We ran vdW-DF2 on an isolated sheet of MoO2Br2 (molybdenum dibromide dioxide) (Cc, #9) (2 layers thick) and found that its cleaving energy is 0.27 J/m².
We ran PET-MAD-S 1.6+D3(BJ) (machine-learned potential) on an isolated sheet of Bi1 Sb1 Te3 (R3m, #160) (2 layers thick) and found that its cleaving energy is 0.35 J/m².
We ran PET-MAD-S 1.6+D3(BJ) (machine-learned potential) on an isolated sheet of PtS2 (platinum(IV) sulfide) (P-3m1, #164) (1-layer slab) and found that its cleaving energy is 0.51 J/m².
When an isolated sheet of Mo2 S1 Se3 (Pmn21, #31) (1-layer slab) is calculated with r2SCAN+D3(BJ), the cleaving energy is 0.44 J/m².
We ran PBE+D3(BJ) on an isolated sheet of Pt2 S1 Se1 Te2 (P3m1, #156) (1-layer slab) and found that its cleaving energy is 0.85 J/m².
When an isolated sheet of Ag4 Br1 Cl1 I2 (I4mm, #107) (2 layers thick) is calculated with PBE+D3(BJ), the cleaving energy is 0.36 J/m².
We ran PET-MAD-S 1.6+D3(BJ) (machine-learned potential) on an isolated sheet of Mo1 S4 W1 (C2/m, #12) (2 layers thick) and found that its cleaving energy is 0.52 J/m².
We ran LDA on an isolated sheet of rhombohedral chromium(III) bromide (2 layers thick) and found that its cleaving energy is 0.24 J/m².